Calculated properties

Formula & Space group & Case & Method & Remark & Result \\
\hline
m-HfO₂(001) on a-SiO₂ & - & O atom (bonded to 1 Si at 1.64 Å and 2 Hf at 2.00 to 2.35 Å; 3.4 Å from the defect's centre; at the interface) at an O vacancy (charge 0; 0.2 Å into the monoclinic HfO2 from the interface) in a stack & PBEsol ΔSCF on HSE06 geometries & atoms' shifts narrowly missed their lab check; one small model of the interface & O 1s core-level shift (CLS) referenced to the mean binding energy within the m-HfO₂ in the absence of the defect 0.38 eV; initial-state component of the O 1s CLS vs. the mean line in the interior of pristine m-HfO₂ -0.29 eV; final-state relaxation contribution to the O 1s BE shift relative to the average for atoms inside pristine monoclinic HfO₂ 0.67 eV \\
the reaction SiH2F* → SiH2* + F* on Mo/Si-terminated tetragonal MoSi2(110) & - & - & harmonic transition-state theory on optB88-vdW//rev-vdW-DF2 & the same calculation in rev-vdW-DF2 missed its lab check on barriers & log10 of the forward rate coefficient in s⁻¹ at 200 °C 5.1; log10 of the forward rate coefficient in s⁻¹ at 300 °C 6.5; log10 of the forward rate coefficient in s⁻¹ at 400 °C 7.6; log10 of the reverse rate constant in s⁻¹ at 300 °C, per site at unit coverages 7.5 \\
clean Ge₀.₈₇₅Sn₀.₁₂₅(001)-(2×1) strained to Ge (−1.9%) & - & reaction BH3(g) → BH2* + H* (dissociative adsorption) at the two atoms of one dimer (bare Ge and bare Ge), 2.56 nm² slab cell & r2SCAN+rVV10 & not checked against measurements; one random arrangement of the alloy & adsorption energy before reaction (negative if bound) -1.46 eV \\
hydroxylated α-cristobalite SiO₂(101) (4.9 OH/nm², single silanols) & - & etch step (*O)3Si(SH) + HF(g) + H2O(g) → (*O)3SiF + H2O(g) + H2S(g) (HF replacing SH, with H2O as the proton's relay), periodic slab with a lateral area of 1.63 nm² & r2SCAN+rVV10 & - & HOMO level of the slab before the etch step (E_vac = 0) -7.30 eV; vacuum-referenced lowest unoccupied eigenvalue of the slab prior to the step -1.63 eV; transition-state shift in the cell's outward dipole moment, referenced to the surface before the step 0.27 e Å \\
single S-for-Ta substitution in the uppermost atomic plane of Ta(110) & - & optimized geometry has S off its nominal site & BEEF-vdW on rescaled rev-vdW-DF2 geometries & the same calculation in rev-vdW-DF2 missed its lab check on pure metals & incorporation energy of S in place of Ta (vs. gaseous H₂S less H₂ for S, crystalline Ta for the removed atom) -1.95 eV; solute segregation energy (zero at the corresponding site 4.6 Å deep, negative where this site is more stable) -2.35 eV \\
CH₂CCCCH₂* dissociation into CH₂CC* + CH₂C* on ScSi(010) with a mixed Sc/Si termination (c < a < b) & - & - & RPBE//rev-vdW-DF2 & - & intrinsic activation energy of the surface step, from the adsorbed reactant 1.46 eV; transition-state energy referenced to the vapor-phase reactant -0.76 eV \\
aqueous ligand exchange [Al(H₂O)₆]³⁺ + C₇H₄O₃²⁻ → [Al(C₇H₄O₃)(H₂O)₄]⁺ + 2 H₂O & - & ligand, in any protonation state: salicylate & PBE0-D3(BJ)/SMD//B3LYP-D4 with no outer waters & the same calculation in ωB97M-V/SMD missed its lab check; the method's mean absolute error on like measurements is 8.8 log units & base-10 logarithm of the binding constant K at 25 °C 34.8 \\
p(2×2)-reconstructed Si(100) slab (initially adsorbate-free, tilted dimers) with Cl added at a surface density of 10.2 nm⁻² & - & recoil ejection of SiCl3 from the surface, T = 0 K, supercell area 1.18 nm², outward normal recoil of the whole SiCl₃ species, with its Si atom 1.03 Å deeper than the topmost atom and 1 Si–Si bond to the surface & PBEsol on r2SCAN geometries & the same calculation in r2SCAN missed its lab check on differences between elements' cohesive energies & ΔE for removal of neutral SiCl₃ to infinity (all atoms frozen) 2.67 eV \\
polar orthorhombic (Pca21) ZrO2 with Sn on 3.12% of the cation sites and uncompensated vacancies on 1.56% of the O sites & - & stress-free, one quasi-random Zr31SnO63 cell, single domain, axis 1 the long one and 3 along the polarization as counted from fluorite & HSE06 & not checked against measurements & piezoelectric tensor component e33 -1.19 C/m²; piezoelectric tensor component e31 -2.00 C/m²; piezoelectric tensor component e32 -1.86 C/m²; piezoelectric tensor component e15 -0.36 C/m²; piezoelectric tensor component e24 0.65 C/m² \\
RuAl & Pm-3m & Ti migration by the vacancy mechanism, on Al's site, paired with a vacancy of Al, rich limits set by the pure elements or spontaneous vacancies, ignoring other compounds & PBEsol on r2SCAN geometries & the same calculation in r2SCAN missed its lab check; the vacancy wasn't relaxed in its final electronic state; diffusion in real samples may be far faster & diffusion activation energy at the equilibrium vacancy concentration under Ru-rich conditions 5.94 eV; diffusion activation energy at the equilibrium vacancy concentration under Al-rich conditions 7.19 eV \\
niobium trialuminide (NbAl₃) & I4/mmm & (112) slab, axes: 3.8 × 3.8 × 8.6 Å & RPBE//rev-vdW-DF2 & not checked against measurements & workfunction 4.17 eV \\
bare Ru(0001) slab & - & reaction MoCl5 → MoCl4* + Cl* at a full inhibitor layer of aniline (bound by aniline → C6H6N* + ½ H2; 1.9 per nm²), less one molecule per cell,, 10 Pa gas pressure, 1.57 nm² cell & transition-state theory on rev-vdW-DF2//r2SCAN+rVV10 & not checked against measurements; an unconfirmed saddle; other bonds change too; with estimated vibrations & kB T² d ln k/dT for the reaction from the adsorbed state at 400 °C 0.17 eV; log10 of the forward rate constant from the adsorbed state (s⁻¹) at 400 °C 12.0; lg(rf / s⁻¹) per site, reverse reaction excluded, T = 400 °C 4.1 \\
IGZO (InGaZnO₄) & P2/m & complex of silicon at the gallium position and a zinc antisite on the gallium site, Ga and Zn ordered in rows, charge +1, spin 1/2, about C1 symmetry, nucleus: Zn with 4 O at 1.94 to 1.99 Å, 2.5 Å from the atom with the most spin & HSE06 & - & CQ(⁶⁷Zn) -7.06 MHz; asymmetry of the EFG tensor 0.81; integrated spin magnetization in the atom's Voronoi volume 0.010 electrons; l = 0 projected spin population in the atom's PAW sphere -0.005 electrons; spin-up minus spin-down p occupation in the atom's PAW sphere -0.006 electrons; d-orbital spin population in the atom's PAW sphere 0.022 electrons \\
Nb₇P₄ & C2/m & - & RPBE//rev-vdW-DF2 & not checked against measurements & heat of formation at 298 K from solid niobium and black phosphorus, with harmonic phonons -0.885 eV per atom \\
amorphous In-Ga-Zn oxide (In:Ga:Zn = 5:1:3) & - & O atom (bonded to 2 In and 2 Zn at 1.98 to 2.17 Å) (the lower in coupling of 2 such), defect-free, quenched sample 1 & HSE06 on r2SCAN geometries & such values missed their lab check; a learned potential made the glass & ¹⁷O quadrupolar coupling constant C_Q -2.76 MHz \\
CHCHCCHCH + O → CHCHCCHC + OH reaction with all species adsorbed on Ni(111) & - & - & r2SCAN+rVV10//rev-vdW-DF2 & not checked against measurements & reaction energy for separately adsorbed reactants and products 0.17 eV \\
van der Waals stack of 5 WS₂ sheets in the order AbA, BaB, AcA, BaB, AbA & - & site order: bottom to top, uppercase = anion & optB86b-vdW & not checked against measurements & absolute VBM position (referenced to the vacuum above) -5.306 eV; E_CBM w.r.t. the vacuum above the top surface -4.209 eV \\
gas-phase abstraction Ru(CH2CHCHCH2)(PhEt) + Cl → Ru(cyclo[C(CH2CH2)CHCHCHCHCH])(CH2CHCHCH2) + HCl & - & PhEt: ethylbenzene & ωB97X-D3(BJ) & - & Hirshfeld partial charge on the Ru atom of the first product 0.32 e; r(Cl–H) for the bond formed in the second product 1.28 Å; MBO(Cl–H) for the new bond in the second product 0.99; Hirshfeld charge on Cl in the second product -0.13 e \\
epitaxial Ni strained to the in-plane lattice of Al(110) & - & 2 ML thick & r2SCAN+rVV10 & - & work function Φ 4.23 eV; d_min between first-ML atoms and substrate Al 2.33 Å; abs(ms) per atom in the topmost layer, Hirshfeld partitioning 0.64 μ_B; first moment of the top layer's d-projected DOS relative to EF -1.47 eV \\
Al(C₂H₅)₃Cl* + RhCl₂* -> Al(C₂H₅)₂Cl* + Rh(C₂H₅)Cl₂* on Al/Rh-terminated RhAl (110) & - & - & RPBE//rev-vdW-DF2 & the saddle is only one stage's, and another may be higher; DFT didn't follow the whole path & barrier height from the separately adsorbed reactants 0.94 eV \\
organosilicate glass (SiCOH) with 25% of its bridges as Si-CH₂-Si (Si₃₂C₁₆O₄₈H₃₂ model) & - & one Ne atom, bottleneck ring of one model cell (9 Si, 3 C, 6 O), center-to-nearest-atom distance 1 Å in the undisturbed glass, minimum contact distance 2.08 Å (Ne···H) & rev-vdW-DF2 on r2SCAN+rVV10 geometries & not checked against measurements; the glass is a bond-switching model & energy barrier for permeation from the gas phase to the highest saddle point on the most favourable path through the glass 0.51 eV; diffusion activation energy ED (maximum along the most favourable pathway through the glass, measured from the most stable site) 0.59 eV \\
fluorinated α-Al₂O₃ (0001) surface with an F coverage of 10.2 nm⁻² & - & reaction Al* + NH3(g) → Al(NH3)* at a top Al atom (originally bonded to 3 F and 3 O), reconstructed surface, 1.37 nm² cell & rev-vdW-DF2//r2SCAN+rVV10 & not checked against measurements; a state may be metastable; the starting site has a lower form; the surface has many rebuilt forms, and lower ones may exist & reaction energy of ligand uptake -2.11 eV \\
BuNH2 adsorbed on amorphous HfO2 with 6.7 OH per nm² & - & molecular adsorbate, areal density 0.84 nm⁻² & RPBE-D3//r2SCAN+rVV10 & not checked against measurements; one small patch, and a learned potential made the glass & adsorbate binding energy Eb (more negative = stronger binding) -1.38 eV \\
vacancy-compensated Sr-doped ZrO₂ in the antipolar Pbca structure, 3.12% Sr on cation sites, 1.56% V_O on O sites & - & Zr₃₁SrO₆₃ SQS supercell, one configuration, matched to the polar phase's (001) plane at 0% biaxial strain, own lowest-energy orientation & LDA & not checked against measurements & shortest pseudocubic lattice parameter 5.021 Å; intermediate pseudo-cubic cell parameter 5.045 Å; longest pseudocubic lattice parameter 5.222 Å \\